Computed values

Calculations on the reaction O-H* + Si2Cl6 → O-Si(SiCl3)Cl2* + HCl (first ligand exchange; SiCl3 = trichlorosilyl) on hydroxylated m-ZrO₂(1̄11) slab carrying 4.5 bridging OH groups per square nanometre (1.33 nm² surface cell) with r2SCAN+rVV10 (remark: the saddle covers only part of the step; charges from the smooth valence density) yield a QTAIM charge on the reacting O atom at the transition state of -1.47 e, a QTAIM charge on the reacting H atom at the transition state of 0.59 e, a QTAIM charge on the reacting Si atom at the transition state of 2.51 e and a QTAIM charge on the reacting Cl atom at the transition state of -0.68 e.
Calculations on the nitrogen–molybdenum complex (NO–MoIn) in bixbyite indium(III) oxide (defect charge +2, C1 point symmetry) with PBEsol at r2SCAN's lattice yield a N-Mo bond distance at the defect site of 1.767 Å.
Calculations on N_O + H near the interface of amorphous Al₂O₃ on amorphous InGaZnO₄ (at a depth of 2.7 Å in amorphous InGaZnO₄ from interface 2) with r2SCAN (remark: one site in one model; the passivant doesn't stay bonded at the defect; this method missed its lab check) yield an O-H bond length, charge state +6 of 0.972 Å, a harmonic O–H stretching wavenumber in charge state +6 of 3656 1/cm, an anharmonic O–H stretching frequency, charge state +6 of 3479 1/cm, a harmonic ω(O-D) at charge state +6 of 2662 1/cm and an anharmonic O-deuterium stretching vibrational frequency in the +6 charge state of 2567 1/cm.
Calculations on an O atom (bonded to 1 In and 3 Zn; 2.94 Å from the defect) at an O vacancy (charge +2; the missing O was bonded to 1 In and 2 Zn; nearest metals Zn at 2.2 Å, In at 2.2 Å, Zn at 2.2 Å, Zn at 2.5 Å and Zn at 2.8 Å) in indium zinc oxide (amorphous, 1 In per 3 Zn) with HSE06 on r2SCAN geometries (remark: such values missed their lab check; a learned potential made the glass) yield a C_Q(¹⁷O) of -3.20 MHz.
With RPBE + harmonic transition-state theory on rescaled r2SCAN geometries and vibrations, we obtain for bromine hopping between interstitial positions in VSi₂ (vanadium disilicide) (space group P6₂22) (Br on the Si site with that Si atom displaced, fastest direction, in the (001) plane, 1 bar Br₂, dilute limit, no compound formation) (remark: not checked against measurements; the lowest interstitial has a host atom off its site, which may take a high barrier to reach; in the undisturbed crystal it would dissolve less, bind to vacancies much more strongly and perhaps move faster; the small cell strains the saddle, raising its energy) a log10 permeability in atoms/(m·s) at 100 °C of -111.1, a log10 permeability in atoms/(m·s) at 400 °C of -54.3 and a log10 permeability in atoms/(m·s) at 800 °C of -27.8.
Calculations on an H atom (neighbours In at 1.88 Å (which has 5 O), In at 2.07 Å (5 O); nearest O at 2.55 and 2.58 Å) at an O vacancy holding one H (charge -1; as H on metal; the missing O was bonded to 4 In; nearest metals In at 2.1 Å, In at 2.2 Å, In at 2.3 Å, In at 2.4 Å and Ga at 2.7 Å) in amorphous In-Ga oxide (In:Ga = 2:1) with r2SCAN (remark: such values missed their lab check, which had only other elements; a learned potential made the glass; it may ionize in a larger cell; metals trap two of the electrons, and in HSE06 such forms are almost never as stable as charge +1; the sign means little, as η is near 1) yield a ²H QCC (C_Q) of 0.032 MHz and an asymmetry parameter η of the electric field gradient tensor of 0.97.
Calculations on a palladium atom occupying a niobium lattice site (PdNb) in NbAl₃ (niobium trialuminide) (space group I4/mmm) (rich limits from the elemental reference phases or the onset of spontaneous vacancy formation, neglecting secondary compound phases) with r2SCAN (remark: not checked against measurements) yield a Pd impurity formation energy in the Nb-rich limit, referenced to bulk Pd of 0.80 eV and a Pd impurity formation energy in the Al-rich limit, referenced to bulk Pd of -1.13 eV.
With RPBE//r2SCAN+rVV10, we obtain for the reaction SnCl3* → SnCl2* + Cl* (decomposition of an adsorbed fragment; the group's Cl moves to a surface Si atom that is three or more bonds from its site, and its Sn atom bonds to a surface Si atom that is three or more bonds from its site) at neighbouring atoms of two dimers in one row (Si-SnCl3 and Si-Cl) on otherwise clean Si(001) 2×1 (2.36 nm² surface cell) (remark: r2SCAN+rVV10 missed its lab check on barriers; a state with two lone dangling bonds may have a lower, spin-polarized form; the surface rearranged as it relaxed) a reaction barrier of 0.34 eV and an activation barrier for the reverse reaction of 0.39 eV.
Calculations on one impact of a neutral 25 eV Cl atom on fluorinated monoclinic HfO2(-111), with 18.3 F per nm² (incident along the normal, on a line that passes 1.14 Å from F 1.0 Å above the top and 1.30 Å from Hf 0.5 Å below the top, slab at 0 K, depths below the host's highest atom, negative above it) with r2SCAN molecular dynamics (remark: one trajectory, not a mean) yield an instantaneous projectile kinetic energy (t = 0.8 fs) of 25.05 eV, an instantaneous projectile kinetic energy (t = 6.2 fs) of 25.06 eV, an instantaneous projectile kinetic energy (t = 11.6 fs) of 24.64 eV, an instantaneous projectile kinetic energy (t = 17.1 fs) of 21.49 eV, an instantaneous projectile kinetic energy (t = 23.3 fs) of 16.54 eV and an instantaneous projectile kinetic energy (t = 30.4 fs) of 11.36 eV.
With ωB97M-V/SMD//B3LYP-D4, we obtain for aqueous cleavage of the Si-O bond in Si(OH)₂F-OH by H2O with help from H₃PO₄ (associative pathway, 3 additional explicit waters, etchant concentration 1 mol/L) (remark: this method missed its lab check) an activation free energy at 25 °C (largest rise from the reactants or any earlier minimum) of 56.0 kJ mol⁻¹, a log10 of the Eyring rate constant per bond (s⁻¹) at 25 °C and 1 M etchant of 3.0 and a dilute-limit log k at 25 °C (k = second-order Eyring rate constant per bond in M⁻¹ s⁻¹) of 3.0.
With optB88-vdW//rev-vdW-DF2, we obtain for the surface reaction HCOOH* → CHOH* + O* over Ru(0001) in the presence of 2.5 adsorbed acac groups per nm² (1.59 nm² cell, acac: acetylacetonate) (remark: the same calculation in rev-vdW-DF2 missed its lab check on clean surfaces' barriers) a forward activation barrier from the adsorbed reactant of 0.70 eV and an ETS − E(separately adsorbed products) of 1.47 eV.
Calculations on interstitial H near the interface of pseudomorphic Ge on Si(001) (5.8 Å deep on the Ge side of interface 1, 2 Ge bonds for q = +1, 1 Ge bonds for q = -1, EF = E_VBM(Ge), μ from H₂ molecules) with HSE06 (remark: one site in one model; not checked against measurements) yield a ΔEf, charge state +1 of 1.79 eV and a ΔEf, charge state -1 of 1.78 eV.
With LDA, we obtain for a CuInP2S6-type monolayer of AgBiP2Se6 in its polar form (the polar form is taken with its dipole pointing up, in an applied vertical field D/ε0, positive upward, atoms held fixed) (remark: not checked against measurements) an αzz/ε_0 (out-of-plane electronic polarizability per area, from the slope of potential step vs. field) of 5.59 Å.
With RPBE, we obtain for In_4 cluster on bare TaN(100) with a distorted cubic structure of the substrate (most stable configuration found, no reaction with the surface) (remark: the same calculation in r2SCAN+rVV10 missed its lab check; a soft, vacancy-free slab, unlike the real crystal) an energy per atom to break the cluster up completely into isolated adatoms on the surface of 0.23 eV, a dissociation energy for loss of one atom as an isolated adatom of 0.27 eV, an energy released per atom on forming the adsorbed cluster from free gas-phase atoms (positive if exothermic) of 1.87 eV and an energy cost of dividing into two surface-bound clusters with 2 and 2 atoms of 0.14 eV.
With r2SCAN with HSE06 band edges, we obtain for vanadium (V, which isn't a vacancy) on Zn's site in zinc-blende ZnS (space group F-43m) (in the growth that favours it most, with chemical potentials relative to the elements of -1.59 eV for V and -0.9 eV for Zn) (remark: not checked against measurements) a defect formation energy at the valence band maximum (q = +2) of -0.61 eV, a defect formation energy at the valence band maximum (q = +1) of -0.62 eV, a defect formation energy at the valence band maximum (q = 0) of 1.30 eV, a defect formation energy at the valence band maximum (q = -1) of 4.88 eV and a formation energy with the Fermi level at midgap of 1.06 eV.
With r2SCAN, we obtain for the (110) surface of CoAl (space group Pm-3m) (16.0 Å slab, relaxed in the 1×1 cell, cut between atomic planes 1.99 Å apart, with Co and Al outermost on both sides, for the Co atom 0.18 Å below the outermost atom) a z − z_bulk (z along the outward surface normal) of -0.08 Å, a displacement parallel to the surface from the ideal bulk site of 0.00 Å, a QTAIM atomic charge of -1.86 e and a nearest Co–Al separation of 2.365 Å.
Calculations on an O atom (neighbours In at 2.09 Å (which has 5 O), In at 2.21 Å (5 O), In at 2.25 Å (5 O), In at 2.29 Å (6 O); 2.47 Å from the defect) at an O vacancy with one H 3.4 Å away (charge -1; as H on metal; the missing O was bonded to 3 In and 1 Zn; the metals nearest to the vacant site are In at 1.7 Å, In at 2.0 Å, In at 2.4 Å, In at 2.5 Å and Zn at 3.7 Å) in indium zinc oxide (amorphous, 5 In per 1 Zn) with LAK on r2SCAN geometries (remark: such values missed their lab check; a learned potential made the glass; the structure isn't a minimum in HSE06; it may ionize in a larger cell; metals trap two of the electrons, and in HSE06 such forms are almost never as stable as charge +1; the sign means little, as η is near 1) yield a C_Q(¹⁷O) of -0.71 MHz and an asymmetry parameter η of the electric field gradient tensor of 0.59.
Calculations on a shorted capacitor of polar (Pca21) Hf0.5Zr0.5O2 (001) on Ti-ended TiN(111) and under RuAl(110) (8 cation planes thick, ordered alloy, rock-salt TiN and CsCl-type RuAl strained to fit the film, abrupt single-domain model, polarization counted from cubic fluorite, polarized toward the top interface) with r2SCAN+rVV10 (remark: not checked against measurements) yield an out-of-plane zero-field polarization of the structure at the film center, relative to cubic fluorite of 61.6 μC cm⁻², an electric flux density at the center of the film of 63.8 μC cm⁻², a strain normal to the interface at the film's mid-thickness, taking bulk with the same in-plane lattice as zero of -0.4 % and a mean cation–anion relative polar displacement along the plane normal in the bulk of 0.29 Å.
Calculations on an O atom (bonded to 2 In and 2 Zn; 3.52 Å from the defect) at interstitial H (charge -1; as H on metal; nearest metals Zn at 1.7 Å, In at 1.9 Å, Zn at 2.9 Å, Zn at 3.3 Å and Zn at 3.4 Å) in indium zinc oxide (amorphous, 1 In per 1 Zn) with r2SCAN (remark: not checked against measurements; a learned potential made the glass; usually not the lowest form at this charge; includes a lasting rearrangement of the glass; without the cell's charged background, about 0.2 eV higher per unit of positive charge; with the core hole its sign may differ) yield an O 1s XPS binding energy shift (initial-state approximation) referenced to the mean of all O sites in the defect-free film of 0.14 eV and an initial-state contribution to the O 1s binding energy shift, referenced to the same atom with no defect present of 0.10 eV.
With DD-PBE0 on HSE06 geometries, we obtain for Tc on Ga's site in wurtzite GaN (space group P63mc) (charge +1, spin 1/2, about Cs symmetry, nucleus: N with 1 Tc at 1.92 Å and 3 Ga at 1.98 to 2.01 Å, 1.92 Å from the atom with the most spin) a ¹⁴N Fermi contact hyperfine constant of -1.81 MHz, a ¹⁴N dipolar HFCC A_dip (A∥ = A_iso + 2A_dip) of 2.53 MHz, an e²Qq/h (¹⁴N) of 0.10 MHz and a ∫(ρ↑ − ρ↓) dV over the atom's Voronoi cell of 0.043 electrons.
With r2SCAN on PBEsol geometries, we obtain for randomly placed Ag atoms on Al sites in Al (aluminum) (space group Fm3̄m) (5.8 defects per 100 lattice sites) an approximate percentage of the projected density of states at EF on Al atoms of 86 % and an approximate percentage of the projected density of states at EF on Ag atoms of 14 %.
With HSE06 on r2SCAN geometries, we obtain for an O atom (bonded to 1 In, 1 Ga and 1 Zn; 3.58 Å from the defect) at interstitial H (charge -1; as a hydroxyl; nearest metals Ga at 2.5 Å, Zn at 2.5 Å, Ga at 2.5 Å, Ga at 2.5 Å and Ga at 2.7 Å) in amorphous In-Ga-Zn oxide (In:Ga:Zn = 1:4:1) (remark: such values missed their lab check; a learned potential made the glass; metals trap two of the electrons, and in HSE06 such forms are almost never as stable as charge +1; includes a lasting rearrangement of the glass) a C_Q(¹⁷O) of 5.75 MHz.
With rev-vdW-DF2, we obtain for the band of the symmetric C-H stretch of CH3 bonded to C (one mode per cell) at the reacting site before the step Et* + H* → C2H6 (earlier: C2H6 dissociates at a bond to H) on bare Ir(111) (1.0 nm² cell) (remark: not checked against measurements) an infrared intensity per cell for polarization perpendicular to the surface of 0.1 km/mol.
With r2SCAN+rVV10 on rescaled PBEsol geometries, we obtain for the step along [010] on the (100) surface of Pt (platinum) (space group Fm3̄m) (obtained from the unreconstructed stepped (401) surface with single-layer steps and 7.8 Å terraces) (remark: such dipoles came out smaller than the few measured ones) a step-induced dipole moment μ per edge repeat (μ > 0 lowers the work function) of 0.195 D.